Computed values

monoclinic Ba3Pd4In2 (C2/m) / r²SCAN / mean atoms-in-molecules (AIM) charge on Ba: 1.21 e / mean atoms-in-molecules (AIM) charge on Pd: -0.97 e / mean atoms-in-molecules (AIM) charge on In: 0.13 e
monoclinic Cs2LaNdSe4 (P2/m) / r2SCAN+rVV10 / mean atoms-in-molecules (AIM) charge on Cs: 0.77 e / mean atoms-in-molecules (AIM) charge on La: 1.86 e / mean atoms-in-molecules (AIM) charge on Nd: 1.90 e / mean atoms-in-molecules (AIM) charge on Se: -1.33 e